Simulation summary

Fe substituting for Cu in PdCu4In [F-43m] (1 in 16) was studied in DFT-r2SCAN, where its substitution energy equals 0.83 eV.
A substitutional barium impurity at the calcium site in Ca2Rh3Pt [R-3m, rhombohedral] (1 in 8) was studied in SCAN (remark: doubtful: it includes the strain energy of another functional's geometry), where its substitution energy equals 1.32 eV.
A substitutional titanium impurity at the germanium site in GeSb2Te4 [R3m, rhombohedral] (1 in 7) was studied in r2SCAN+rVV10, where its substitution energy equals -0.94 eV.
Within DFT (LDA), Si substituting for C (site 1 of 2) in Ti5C3P2 [R-3m] (1 in 12) (remark: doubtful: it includes the strain energy of another functional's geometry) is found to have a substitution energy of 2.68 eV.